compound; space group; method; calculated band gap [eV]
Mg6S2Te3Se; P1; HSE06; 3.12
Hf2V2N3; I4/mmm; HSE06; 0.00